Calculated properties

Compound  Case  Theory  Remark  Result
interstitial fluorine just below the silicon-terminated (10-12) surface of TaSi2  10 F* per cell, areal density 9.8 nm⁻², weakest-binding one moved to its minimum-energy site in the first 2.15 Å under the surface, other F* staying adsorbed  r²SCAN+rVV10 on rescaled rev-vdW-DF2 geometries  the same calculation in rev-vdW-DF2 missed its lab check on pure metals; the layer reconstructs the surface, and other reconstructions may be lower; metastable, as a structure with a displaced host atom lies over 1 eV lower; reference state: metastable, as a structure with a displaced host atom lies lower  energy with respect to surface-adsorbed F 3.26 eV
a-Hf2Si2O5N2  one He atom  rev-vdW-DF2 on r²SCAN+rVV10 geometries  not checked against measurements; a learned potential made the glass; in some cells a structure isn't fully relaxed  binding energy at the deepest site in the host (free gas as zero, negative if bound, median across 5 cells) 0.00 eV